First-principles data

Crystal, Space group, System, Theory, Remark, Formation enthalpy [eV]
In3AlO6, R3, "neutral vacancy on the In sublattice (V_In) (site 1 of 3), 40 atoms per supercell, pure elements as reference", MACE-MPA-0 (machine-learned potential), -, 6.95
Hf4CN3, R-3m, "neutral vacancy on the N sublattice (V_N) (site 1 of 2), 32 atoms per supercell, pure elements as reference", PET-OMat-S (machine-learned potential), -, 3.42
hexagonal V5Si3, -, "neutral vacancy on the vanadium sublattice (v_V) (15-fold site), V-rich case, periodic cell with 32 atoms", PET-OMat-S (machine-learned potential), -, 2.67
In3Ga2AlP6, P3m1, "neutral Ga-on-In antisite defect (Ga_In) (site 3 of 3), 36 atoms per supercell, pure elements as reference", DFT (PBE), -, -0.47
LiAg2Al, Fm-3m, "neutral vacancy on the Li sublattice (V_Li), 32 atoms per supercell, pure elements as reference", DFT (r2SCAN), -, 1.37
HfIr3, Pm-3m, "neutral Ir-on-Hf antisite defect (Ir_Hf), Hf-rich case, periodic cell with 32 atoms", PET-OMAD-S (machine-learned potential), -, 4.57
Nb6BiSb, Pm-3, "neutral Sb vacancy, 32-atom cell, from the pure elements", DFT (r2SCAN), doubtful: it includes the strain energy of another functional's geometry, 5.42
Ga2AlNP2, Imm2, "neutral N vacancy, 30-atom cell, from the pure elements", DFT (PBEsol), -, 2.48
TiNbSi4, F222, "neutral vacancy on the Si sublattice (V_Si) (10-fold site), 36 atoms per supercell, pure elements as reference", DFT (PBE), doubtful: it includes the strain energy of another functional's geometry, 2.27
MgH4ZnO4, -, "neutral vacancy on the H sublattice (V_H) (site 1 of 2) in a sheet, 20 atoms per supercell, pure elements as reference", DFT (PBE), -, 2.73
ZrTiN2, R-3m, "neutral O interstitial (O_i), 28 atoms per supercell, pure elements as reference", DFT (LDA), doubtful: it includes the strain energy of another functional's geometry, -0.69
NbWTe4, P-6m2, "neutral vacancy on the Nb sublattice (V_Nb), 24 atoms per supercell, pure elements as reference", rev-vdW-DF2, -, 2.48